crystal, symmetry, functional, onset of direct absorption at 1 per μm [eV], computed onset above band gap [eV], onset of direct absorption at 10 per μm [eV], direct absorption at 589 nm [per μm], efficiency of an ideal solar cell 0.5 μm thick by direct absorption [%]
RbNaCN2, P2/c, r2SCAN shifted to the HSE06 gap, 5.07, 0.88, 5.55, 0.00, 0.0